DFT results

r2SCAN+rVV10 gives the polar Pca2₁ phase of Hf0.5Zr0.5O2 with 3.12 cat.% Be and compensating vacancies on 1.56% of O sites ((001) film at -2% biaxial strain, one quasi-random Zr16Hf15BeO63 cell) a cell volume normalized per cation site of 32.65 Å³, a mean anion polar displacement (fluorite reference) of 0.250 Å and an average in-plane stress (positive = tensile, negative = compressive) of -9.6 GPa.
r2SCAN+rVV10 predicts that polar o-phase (Pca21) ZrO2 containing uncompensated O vacancies at a site concentration of 6.25% (stress-free, Zr32O60 cell, uniform polarization reversal with oxygen crossing the cation planes, through Pbcm) has a transition-state cell volume normalized per cation site of 32.28 Å³ and a calculated energy band gap (at the transition state) of 1.75 eV.
r2SCAN+rVV10 predicts that magnesium and titanium co-doped AlN, hexagonal BN-like polymorph with planarity enforced, 8.33% and 8.33% of cation sites respectively (clamped to the wurtzite phase's (0001) plane at -3% biaxial strain, one quasi-random Al40Mg4Ti4N48 cell) has a cell volume normalized per cation site of 18.51 Å³, a c/a ratio of 1.503 and an average in-plane stress (positive = tensile, negative = compressive) of -54.8 GPa.
r2SCAN+rVV10 predicts that Ga,Nb-codoped polar orthorhombic ZrO2 (Pca2₁) with 3.12% Ga and 3.12% Nb on the cation sites (stress-free, one quasi-random Zr30GaNbO64 cell) has a cell volume normalized per cation site of 33.75 Å³ and a mean anion polar displacement (fluorite reference) of 0.274 Å.